Computed values

HISS gives a tin–fluorine defect pair ($\mathrm{Sn_{Si}}$–$\mathrm{F_{O}}$) in low quartz (SiO$_2$) (N↑ − N↓ equivalent to 1 μB at q = 0 and 0 μB at q = -1, higher-lying local minimum at q = 0) (remark: it has rearranged away from the named sites; one vibration describes it poorly; such barriers missed their lab check, and real ones can be far lower) a classical thermal barrier for electron capture from the 1D configuration-coordinate model, starting charge state 0 of 1.26 eV, a Marcus barrier for electron capture in charge state 0 of 0.91 eV and a hole capture barrier from Marcus theory (initial charge state -1) of 1.87 eV.
HSE06 ΔSCF on r2SCAN geometries predicts that an In atom (with a share of the trapped electrons; neighbours O at 2.24, 2.25, 2.27 and 2.28 Å; nearest metal In at 2.95 Å; 5.06 Å from the defect) at interstitial H (charge -1; as a hydroxyl; nearest metals Ga at 2.4 Å, Ga at 2.7 Å, In at 2.7 Å, Ga at 2.8 Å and In at 3.2 Å) in indium gallium oxide (amorphous, 1 In per 5 Ga) (remark: not checked against measurements; a learned potential made the glass; it may ionize in a larger cell; metals trap two of the electrons, and in HSE06 such forms are almost never as stable as charge +1; without the cell's charged background, about 0.2 eV higher per unit of positive charge) has a ΔE$_B$(In 3d) with respect to the pristine-film In average of -0.99 eV.
HSE06 on r2SCAN geometries predicts that an O atom (bonded to 1 In, 1 Ga and 2 Zn; to 2 In and 2 Zn without the defect; 2.83 Å from the defect) at interstitial H (charge -1; as a hydroxyl; nearest metals In at 2.5 Å, In at 2.6 Å, Zn at 2.6 Å, Zn at 2.7 Å and Zn at 2.7 Å) in In-Ga-Zn oxide (amorphous, 3:1:2 metal atomic ratio) (remark: such values missed their lab check; a learned potential made the glass; metals trap two of the electrons, and in HSE06 such forms are almost never as stable as charge +1; includes a lasting rearrangement of the glass) has a ¹⁷O NMR quadrupolar coupling parameter C_Q of 2.27 MHz.
r2SCAN+rVV10 predicts that the reaction H2S → SH* + H* (dissociative adsorption) on bare ($\bar{1}$11) surface of monoclinic HfO$_2$ (lateral cell size 1.31 nm²) has a new H-O bond length in the product of 0.99 Å and a new S-Hf bond length in the product of 2.56 Å.
ωB97M-V/SMD//B3LYP-D4 gives the fifth transition state in the aqueous cleavage of the Si-N bond of Si(OSiH3)(NH2)2-NHSiH3 (a cluster model of silicon oxynitride) by water (helped by NH3) (3 further explicit waters, etchant at 1 mol/L, associative path; at this point: H transfer) a Wiberg bond order between the central Si and the leaving N of 0.44, an intrinsic atomic orbital (IAO) charge on the Si center of 1.76 e and a partial charge on the leaving nitrogen from intrinsic atomic orbital analysis of -0.96 e.
HSE06-D3(BJ)//r2SCAN+rVV10 with a ωB97M-V cluster correction predicts that the reaction GeH3* + H* → GeH2* + H2(g) (elimination from an adsorbed fragment; the group's H leaves with the other site's H) at two bonded surface atoms (Ge-GeH3 and Ge-H) on otherwise H-covered Ge(110) (1.36 nm² cell) (remark: not checked against measurements) has an E$_{act}$ of 2.25 eV.
DD-r2SCAN predicts that a carbon substitutional on oxygen in ZrHfO$_4$ (Pc) (on the O sublattice with 1 Hf and 2 Zr neighbours, average bond length 2.11 Å, total magnetization 1 μB for q = +1 and 0 μB for q = 0, in a metastable structure at q = +1) (remark: one charge is never the lowest (negative U); such barriers missed their lab check, and real ones can be far lower) has a classical thermal barrier for electron capture from the 1D configuration-coordinate model, starting charge state +1 of 1.00 eV and a Marcus barrier for electron capture in charge state +1 of 0.71 eV.
r2SCAN ΔSCF on HSE06 geometries predicts that an O atom (bonded to 3 Si at 1.71 to 1.87 Å; 2.3 Å from the defect's centre; 0.5 Å into the 4H-SiC from the interface) at a Si vacancy (charge +1; spin moment 1 μB; 2.2 Å into the 4H-SiC from the interface) in a stack of SiO$_2$ film on (11$\bar{2}$0)-oriented 4H-SiC (remark: atoms' shifts narrowly missed their lab check; one small model of the interface; the mean of any spin-split line; includes a wider rearrangement of the stack; atoms move off their sites; includes this model's interface dipole) has an O 1s core-level shift with respect to the mean binding energy in the interior of a-SiO$_2$ without the defect of 1.37 eV.
RPBE gives In on Ni's site next to a vacancy of Ni in Ni (Fm-3m) (in the lowest form on its migration path) (remark: this method missed its lab check) a lowest eigenvalue of the elastic dipole tensor (positive for lattice expansion) of 2.8 eV, a P$_2$, elastic dipole tensor eigenvalue with P$_1$ ≤ P$_2$ ≤ P$_3$ (positive for expansion) of 6.6 eV and a largest principal value of the elastic dipole tensor (positive for lattice expansion) of 7.7 eV.
DFT-r2SCAN predicts that an O atom (bonded to 1 In and 3 Zn; 2.59 Å from the defect) at interstitial H (charge -1; as H on metal; nearest metals In at 1.8 Å, Zn at 2.2 Å, Zn at 2.5 Å, In at 2.7 Å and In at 3.0 Å) in indium zinc oxide (amorphous, 2 In per 1 Zn) (remark: such values missed their lab check; a learned potential made the glass; usually not the lowest form at this charge; includes a lasting rearrangement of the glass) has a ¹⁷O NMR quadrupolar coupling parameter C_Q of 1.70 MHz and an EFG asymmetry parameter η of 0.63.
r2SCAN+rVV10 predicts that the etch step (*C)2(*CF)CF + HF(g) → (*C)(*CF)CF2 + *CH (HF breaking the C-C back bond) on diamond(100)-(2×1), with one F on each dimer atom (1.01 nm² slab model) has a new C-F bond length in the product of 1.33 Å and a new C-H bond length in the product of 1.05 Å.
HSE06 on r2SCAN+rVV10 geometries predicts that Y/W co-substituted Pca2₁ HfO$_2$ (Y on 12.5% of cation sites, W on 6.25% of cation sites) (zero stress, one Hf$_{26}$Y$_4$W$_2$O$_{64}$ special quasirandom structure (SQS)) (remark: not checked against measurements) has a calculated band-gap energy (counting any defect levels) of 3.8 eV.
PBE0-D3(BJ)/SMD//B3LYP-D4 gives the aqueous cleavage of the Si-H bond of Si(OSiH3)2(SiH3)-H (a cluster model of silicon's native oxide) by HF with H3O⁺ (3 further explicit waters, etchant at 1 mol/L, its parts already together, associative path) (remark: this method missed its lab check) a Gibbs free energy barrier at 25 °C (largest rise from the reactants or any preceding minimum) of 81.5 kJ mol⁻¹ and a log10 of the reaction rate per bond in 1/s from the Eyring equation at 25 °C with the preassociated etchant complex at 1 M of -1.5.
DFT-r2SCAN gives Br trapped at a vacancy of N in HfN (Fm-3m) (Br next to 6 Hf and 12 N) (remark: rough, from a coarse k-mesh) an Ω$_{rel}$ of 16.1 Å3.
DFT-r2SCAN gives O interstitial near the amorphous ZrO$_2$/amorphous Al$_2$O$_3$ interface (interface 2, 0.2 Å into a-Al$_2$O$_3$, bonds to 1 Al + 1 O + 2 Zr (q = 0) and to 2 Al + 1 Zr (q = -2)) (remark: one site in one model; shallow levels aren't counted; the defect moves or rebonds away from this site; its depth differs with its charge) a q(E$_F$ = E$_{VBM}$), a-ZrO$_2$ of 0.00 e and a stable defect charge for the Fermi level at the bottom of the conduction band of amorphous ZrO$_2$ of -2 e.
r2SCAN+rVV10 predicts that the reaction 1/2 H2(g) → H(surface) on H-adsorbed β-Si$_3$N$_4$(10$\bar{1}$0) (4.5 atoms/nm² added to the pristine surface) (A = 1.32 nm² per surface cell) (remark: not checked against measurements; a rebuilt layer, which a real surface needn't reach) has a coverage-averaged reaction energy, 0 → this coverage of -1.69 eV and a coverage-averaged reaction energy, 3.0 nm⁻² → this coverage of -1.72 eV.